We ran DFT (r2SCAN) on monoclinic Y2BeSi2 in #12 and found that its calculated density is 4.24 g/cm3, its formation energy with respect to competing phases is 134 meV atom⁻¹, its cohesive energy E_c is 4.93 eV/atom and its electronic density of states at the Fermi level N(E_F) is 0.44 per eV per atom.

When orthorhombic Au4S in #67 is calculated with r2SCAN+rVV10, the calculated density is 12.98 g/cm3, the formation energy with respect to competing phases is 42 meV atom⁻¹, the cohesive energy E_c is 3.66 eV/atom and the electronic density of states at the Fermi level N(E_F) is 0.12 per eV per atom.

We ran r2SCAN+rVV10 on triclinic BiSbF in #2 and found that its calculated density is 7.90 g/cm3, its formation energy with respect to competing phases is 53 meV atom⁻¹, its cohesive energy E_c is 3.22 eV/atom and its electronic density of states at the Fermi level N(E_F) is 0.09 per eV per atom.

When HgW4O12 in Im-3m is calculated with DFT (r2SCAN), the calculated density is 8.30 g/cm3, the cohesive energy E_c is 5.95 eV/atom and the electronic density of states at the Fermi level N(E_F) is 0.295 per eV per atom.